## P at the Σ9 symmetric tilt grain boundary with [11̄0] tilt axis and (114) habit plane in fcc Ir, substituting for Ir 1.5 Å from the boundary plane, one solute atom per 1.25 nm²
DFT-r2SCAN results
remark: this method missed its lab check
segregation energy ΔE_seg from a bulk Ir substitutional site (negative if bound): -1.29 eV